DFT-PBE gives ruthenia (RuO2) (No. 205) (under an applied pressure of 3 GPa) a computed bandgap of 0.00 eV. In experiments on RuO2 (rutile, P42/mnm) at ambient pressure, the band gap is 0 eV (metallic, no gap). DFT-PBE gives CoPtCu (No. 156) a magnetic moment per atom of 0.63 μB/atom. DFT-PBE gives AuAg3 (P63/mmc) a mean atomic volume of 17.7 Å3/atom. DFT-PBEsol predicts that HfZr3C4 (No. 221) (+1.2% biaxial strain parallel to (110)) has an electronic density of states near the Fermi level (within about 0.2 eV) of 0.147 states/eV per atom, a strain energy of 5.753 meV atom⁻¹ and a mean biaxial stress (tension positive) of 6.032 GPa. DFT-PBEsol gives RuFe2Pd (No. 123) (remark: not the ground state) a mean atomic volume of 13.0 Å3/atom. PET-OMat-S (machine-learned potential) predicts that hcp zirconium (-1.5% biaxial strain parallel to (10-10)) has a lowest zone-centre optic mode frequency (negative when imaginary) of 65.40 cm⁻¹. DFT-r2SCAN predicts that a two-dimensional structure of HfZrTe2Se2 (strained +1.6% along both in-plane axes) (remark: doubtful) has an ionisation energy of 5.01 eV. DFT-PBE gives MnFePtNi9 (No. 99) a lattice constant a of 3.593 Å, a c-axis length of 10.77 Å, a ρ_calc of 9.960 g cm⁻³ and a nearest-neighbor distance averaged over all atoms of 2.512 Å. r2SCAN+rVV10 gives SnGeO4 (No. 65) (under an applied pressure of 7.5 GPa) (remark: without LO-TO splitting) a maximum zone-center phonon frequency (no LO-TO splitting) of 871 cm⁻¹. PET-MAD-S 1.6 (machine-learned potential) gives zinc-blende tin monocarbide (ε_[110] = -0.8%, uniaxial) a mean atomic volume of 16.0 Å3/atom. DFT-PBE gives Ca5ZnO6 (No. 187) a mean atomic volume of 15.9 Å3/atom. LDA (VWN) predicts that MnCoPt6 (No. 123) has an electronic density of states near the Fermi level (within about 0.2 eV) of 1.375 states/eV per atom, a degree of spin polarisation around EF of -29.82 % and a largest on-site spin moment of 3.694 μB. SevenNet-l3i5+D3(BJ) (machine-learned potential) gives calcium zirconium trioxide (CaZrO3) (No. 156) (+2% biaxial strain in (0001), no Poisson relaxation) (remark: without LO-TO splitting) a maximum zone-center phonon frequency (no LO-TO splitting) of 619 cm⁻¹. DFT-PBE predicts that Ba3ZrTi2O9 (No. 38) (ε_[100] = -1%, uniaxial) has a strain energy of 0.829 meV atom⁻¹ and a stress along the uniaxial loading direction (positive for tension) of -1.849 GPa. PBE+D3(BJ) predicts that W3MoS4Se4 (Pm) (+1.5% uniaxial strain along [010], other dimensions held) has a nearest-neighbor distance averaged over all atoms of 2.447 Å, a d_min(Se–first shell) of 2.522 Å and a maximum first-shell bond length around selenium of 2.545 Å. DFT-PBE predicts that W2CoSi (No. 216) has a K0 of 243 GPa.